## GaSb (gallium(III) antimonide) (space group F-43m), anti-phase boundary on the (110) plane, with 10×10²⁰ free electrons per cm³
r2SCAN results
remark: not checked against measurements
planar fault energy: 183 mJ/m²

## SiC (carborundum) (space group P63mc), (0001) double Shockley stacking fault (6,2), 4H polytype, Zhdanov numbers counted towards the Si face, under 3% tensile strain along the plane's normal, counting the work against that constant stress
LDA on r2SCAN geometries results
remark: not checked against measurements
planar fault energy: 40.0 mJ/m²